Simulation summary

hexagonal Zr<sub>5</sub>BBi<sub>3</sub> in P6<sub>3</sub>/mcm
functional: r2SCAN meta-GGA
absolute value of eQV_zz/h at the bismuth nucleus: 316 MHz
highest zero-field quadrupole resonance frequency of the Bi nuclei: 50.9 MHz

orthorhombic Sc<sub>4</sub>ZrIn in Pmmm
functional: r2SCAN meta-GGA
absolute value of eQV_zz/h at the indium nucleus: 320 MHz
highest zero-field quadrupole resonance frequency of the In nuclei: 52.9 MHz

tetragonal Pr<sub>2</sub>BiO<sub>2</sub> in I4/mmm
functional: r2SCAN meta-GGA
absolute value of eQV_zz/h at the oxygen nucleus: 0.527 MHz
highest zero-field quadrupole resonance frequency of the O nuclei: 0.158 MHz

La2Rh4ZnAs3 in P-4m2
functional: r2SCAN meta-GGA
absolute value of eQV_zz/h at the zinc nucleus: 4.52 MHz
highest zero-field quadrupole resonance frequency of the Zn nuclei: 1.36 MHz

triclinic ordered Na<sub>0.5</sub>Li<sub>0.5</sub>BNH<sub>5</sub> in P-1
functional: r2SCAN+rVV10
absolute value of eQV_zz/h at the lithium nucleus: 0.207 MHz
highest zero-field quadrupole resonance frequency of the Li nuclei: 0.106 MHz

Cl6CsNaSe in P312
functional: r2SCAN+rVV10
absolute value of eQV_zz/h at the chlorine nucleus: 43.9 MHz
highest zero-field quadrupole resonance frequency of the Cl nuclei: 22.0 MHz

monoclinic KNpN<sub>2</sub> in C2/m
functional: r2SCAN meta-GGA
absolute value of eQV_zz/h at the nitrogen nucleus: 0.340 MHz
highest zero-field quadrupole resonance frequency of the N nuclei: 0.303 MHz

orthorhombic Pd<sub>2</sub>Pt<sub>7</sub>GaSb<sub>2</sub> in Cmmm
functional: r2SCAN meta-GGA
absolute value of eQV_zz/h at the gallium nucleus: 5.47 MHz
highest zero-field quadrupole resonance frequency of the Ga nuclei: 2.75 MHz
main component V<sub>zz</sub> of the EFG tensor at Sb: 6.15 ×10²¹ V/m²
(V<sub>xx</sub> − V<sub>yy</sub>)/V<sub>zz</sub> at the Sb site: 0.26
absolute value of eQV_zz/h at the antimony nucleus: 80.8 MHz
highest zero-field quadrupole resonance frequency of the Sb nuclei: 23.9 MHz